{"compound": "tantalum trialuminide", "space_group": "I4/mmm", "system": "Cl_i, D022 structure", "method": "DFT-PBEsol", "remark": "not checked against measurements; may not be converged with the cell's size", "relative formation energy of Cl (most stable site = 0) under extreme Al-rich conditions, at which a native defect forms at no energy cost [eV]": 4.76, "relative formation energy of Cl (most stable site = 0) under extreme Ta-rich conditions, at which a native defect forms at no energy cost [eV]": 2.82, "formation energy relative to the most stable Cl site, at the midpoint of the chemical potential range [eV]": 3.63}
{"compound": "hafnium disilicide", "space_group": "Cmcm", "system": "[10-1](010) slip, between atomic planes 1.55 Å apart, axes c < a < b", "method": "PBEsol on r²SCAN geometries", "remark": "not checked against measurements", "γ_usf, relaxed parallel as well as perpendicular to the slip plane [mJ/m²]": 1477}
{"compound": "surface reaction CH3CH2CH3_ads → CH3CH2CH2_ads + H_ads on single-crystal Mo(110)", "method": "RPBE//rev-vdW-DF2", "remark": "the reactant is unbound in this method, so this means little", "Ea from the adsorbed reactant [eV]": 1.03}
{"compound": "Cl/Cu(111) with 1.5 Cl atoms nm⁻² adsorbed on the originally clean surface", "system": "removal of one surface atom as Cu(g), 0.66 nm² cell", "method": "rev-vdW-DF2//r²SCAN+rVV10", "remark": "not checked against measurements; an upper bound", "E_removal (easiest site found, any ligands from the surface) [eV]": 4.17}
{"compound": "gas-phase DEA pathway of CuCl(N2) with CuCl⁻ as the ionic fragment and N2 as the neutral fragment", "method": "r²SCAN-D4//ωB97X-D3(BJ)", "remark": "not checked against measurements", "Eth (thermochemical, 0 K) [eV]": -0.11}
{"compound": "fluorine-terminated m-HfO2(-111) with a F surface density of 18.3 nm⁻²", "system": "ligand transfer F* + AlCl(CH3)2 → CH3* + AlFCl(CH3), which hands CH3 to a top Hf atom (originally bonded to 5 F and 3 O; already with 2 CH3 in place of as many F), 1.31 nm² cell", "method": "ωB97M-V//r²SCAN+rVV10", "remark": "not checked against measurements; the starting surface has a lower form; the surface is metastable, as it has a lower form", "E_ads before reaction (negative = bound) [eV]": -1.48}
{"compound": "the first transition state in the aqueous cleavage of the Ge-N bond of Ge(OH)3-NH2 (a cluster model of the oxidised surface of a nitride of Ge) by water", "system": "3 further explicit waters, in pure water, associative path; at this point: Ge-O forms and 2 H transfers", "method": "ωB97M-V/SMD//B3LYP-D4", "WBI of the Ge–N bond to the leaving group": 0.48, "IAO charge on the central Ge atom [e]": 1.68, "charge of the departing N atom in the intrinsic atomic orbital basis [e]": -0.74, "Wiberg bond order of the Ge–O bond being formed": 0.32}
{"compound": "amorphous InGaZnO4", "system": "In atom (neighbours O at 2.02, 2.08, 2.13, 2.25 and 2.30 Å; nearest metal Zn at 2.98 Å; 5.04 Å from the defect) at an O vacancy (charge +1; the missing O was bonded to 1 In, 1 Ga and 1 Zn; nearest metals Ga at 1.9 Å, Zn at 2.3 Å, In at 2.5 Å, Zn at 3.2 Å and In at 3.4 Å)", "method": "HSE06 on r²SCAN geometries", "remark": "a learned potential made the glass; it may ionize in a larger cell; this form is never the stable one in HSE06", "s-orbital spin population in the atom's PAW sphere [electrons]": 0.009, "atomic p spin population (PAW sphere) [electrons]": 0.004, "local d spin magnetization in the PAW sphere [electrons]": 0.001}